First-principles data

Compound; Space group; Case; Theory; Density of states N(E) averaged over approximately EF ± 0.2 eV [states/eV per atom]; E_strain [meV atom⁻¹]; Mean in-plane stress (negative in compression) [GPa]
ordered Ge0.5SiSn0.5C; Imm2; +1.5% biaxial strain parallel to (010), zero out-of-plane strain; LDA; 0.266; 6.602; 4.559